triclinic AuP₇Zn₄ (space group P1), middle dopant pair
functional: r2SCAN
remark: doubtful: the reference from which the result counts may be unsound
binding energy Eb of the defect pair (negative for attraction): -0.455 eV

triclinic In₆ReSe₇ (space group P1), middle dopant pair
functional: HISS
remark: doubtful: it includes the strain energy of another functional's geometry
binding energy Eb of the defect pair (negative for attraction): 0.306 eV

monoclinic CdSb₅Si₂Ti₄ (space group Cm), distant dopant pair
functional: HSE03+SOC
remark: doubtful: it includes the strain energy of another functional's geometry
binding energy Eb of the defect pair (negative for attraction): 0.001 eV

triclinic I₂PTa₂Te₇ (space group P1), near configuration
functional: OFR2
remark: doubtful: it includes the strain energy of another functional's geometry
binding energy Eb of the defect pair (negative for attraction): -0.536 eV

Hg13Bi2Se9Te6 (space group P1), close pair
functional: PET-MAD-S 1.6 (machine-learned potential)
binding energy Eb of the defect pair (negative for attraction): 0.347 eV

monoclinic Al₄C₄PbV₇ (space group Cm), distant dopant pair
functional: r2SCAN
remark: doubtful: it includes the strain energy of another functional's geometry
binding energy Eb of the defect pair (negative for attraction): -0.671 eV

NbZn7Se8 (space group P-4m2), far pair
functional: BEEF-vdW
remark: doubtful: it includes the strain energy of another functional's geometry
binding energy Eb of the defect pair (negative for attraction): -0.232 eV

orthorhombic CNb₄O₈Sr₂Ta (space group Fmm2), middle dopant pair
functional: r2SCAN+SOC
remark: doubtful: it includes the strain energy of another functional's geometry
binding energy Eb of the defect pair (negative for attraction): 0.117 eV

orthorhombic Mg₈PSe₇ (space group Imma), middle dopant pair
functional: revPBE0
remark: doubtful: it includes the strain energy of another functional's geometry
binding energy Eb of the defect pair (negative for attraction): -0.028 eV

Hf6Ta4Ga5Ge (space group Amm2), far pair
functional: PET-OMat-S (machine-learned potential)
binding energy Eb of the defect pair (negative for attraction): 0.004 eV

orthorhombic Se₄Ta₇Y (space group Imm2), distant dopant pair
functional: rev-vdW-DF2
remark: doubtful: it includes the strain energy of another functional's geometry
binding energy Eb of the defect pair (negative for attraction): -2.684 eV

trigonal Al₉Ga₁₃In₂N₁₅P₉ (space group P31m), near configuration
functional: HSE06
remark: doubtful: it includes the strain energy of another functional's geometry
binding energy Eb of the defect pair (negative for attraction): -0.083 eV

Mg7PTe8 (space group Cm), far pair
functional: r2SCAN
binding energy Eb of the defect pair (negative for attraction): -0.079 eV

Mg4B15Ge (space group Cm), middle pair
functional: TM
remark: doubtful: it includes the strain energy of another functional's geometry
binding energy Eb of the defect pair (negative for attraction): -0.812 eV

triclinic P₂Sb₁₂Se₁₄Te₇ (space group P1), near configuration
functional: LDA
remark: doubtful: it includes the strain energy of another functional's geometry
binding energy Eb of the defect pair (negative for attraction): -0.002 eV

Fe5CoNi2 (space group P1), close pair
functional: EAM (force field)
binding energy Eb of the defect pair (negative for attraction): -0.006 eV